DFT results

1. NbCuSi [Pnma]: r²SCAN magnetization M 0.00 μB per atom
2. Na18PtV5Cl36 [P-1]: HSE06 (remark: the magnetic order is undecided) maximum local magnetic moment 1.75 μB, magnetization 0.08 T
3. orthorhombic HoErReB6 (231) surface [Pbam]: r2SCAN+rVV10 surface formation energy 2.82 J m-2
4. hexagonal Ba2AlTaO6 [P63/mmc]: r²SCAN magnetization M 0.00 μB per atom
5. tetragonal CuHgBeInTe4 [I-4]: HSE06 calculated E_g 1.16 eV
6. cubic Hf3NbO [Pm-3m]: r²SCAN V/N 17.5 Å^3/atom
7. monoclinic BaLaBiZnO6 [Pc]: r²SCAN enthalpy of formation -2.25 eV/atom
8. rhombohedral SrZr3C2N2 (01-18) surface [R-3m]: r²SCAN (remark: on (01−18), nearest to N) r2SCAN E_act for NH3_ads dissociation 0.19 eV, r2SCAN transition-state energy for NH3 dissociation -0.53 eV
9. rhombohedral Li2BaMg2GeTe2 (10-14) surface [R-3m]: r2SCAN+rVV10 valence band maximum below the vacuum level 3.35 eV
10. Ti4Cd3ZnB7 [Cmcm]: r²SCAN elongation ratio of the Wulff shape 1.04, equilibrium crystal shape (ECS) flatness 2.94, proportion of the equilibrium particle surface occupied by the dominant facet type 58 %, ⟨γ⟩_Wulff 1.32 J m-2, E_f of a 5 nm nanoparticle -0.616 eV/atom, Wulff shape sphericity Ψ 0.75
11. AgUVO6 [P21/c]: r2SCAN+rVV10 D_calc 6.61 g/cm³, formation energy ΔE_cp relative to the most competing phases -5 meV/atom, cohesive energy 5.96 eV/atom
12. orthorhombic Re3TcC2 [Pmc21]: r²SCAN enthalpy of formation -0.09 eV/atom
13. monoclinic NaSiSe2 (110) surface [P2/c]: r²SCAN surface formation energy 0.31 J m-2
14. orthorhombic RbAuO2 [Cmcm]: G0W0 with spin-orbit coupling calculated E_g 4.11 eV
15. tetragonal Ti4Fe3Cd2 [I4/mmm]: r²SCAN (remark: the magnetic order is undecided) magnetization M 0.00 μB per atom
16. tetragonal CsIr2Si2 [I4/mmm]: r2SCAN+rVV10, with faces that a learned potential relaxed and DFT didn't E_form of a 5 nm particle from MLFF-relaxed slabs not re-relaxed in DFT -0.271 eV/atom